First-principles data

HSE06 run on Al on Hf's site near the interface of amorphous HfO2 on amorphous Al2O3, 5.5 Å into the amorphous HfO2 from interface 2, at a site bonded to 6 O (remark: one site in one model; shallow levels aren't counted) finished: stable defect charge at E_F − E_V = 0, with E_V that of a-HfO2 = 1 e, equilibrium defect charge in the n-type limit, E_F = E_C of amorphous HfO2 = -1 e